formula, space group, case, functional, result
tetragonal SrPrCoO4, "I4mm, #107", -, r2SCAN+U, four-phonon scattering fraction for heat-carrying modes at 300 K from the Boltzmann transport equation with r2SCAN+U 5.3 %; enhancement of lattice thermal conductivity by isotopic purification at 300 K (r2SCAN+U) 0.16 %
O3-sodium cobalt oxide, "R-3m, #166", -, r2SCAN+U, four-phonon scattering fraction for heat-carrying modes at 300 K from the Boltzmann transport equation with r2SCAN+U 9.5 %
orthorhombic LuCuO3, "Pnma, #62", -, r2SCAN+U, four-phonon scattering fraction for heat-carrying modes at 300 K from the Boltzmann transport equation with r2SCAN+U 5.3 %
monoclinic NiAsO3, "P2_1/c, #14", temperature: 300, r2SCAN+U, four-phonon scattering fraction for heat-carrying modes at 300 K from the Boltzmann transport equation with r2SCAN+U 16.2 %; MFP above which phonons contribute half of κL at 300 K from the Boltzmann transport equation with r²SCAN+U 3.6 nm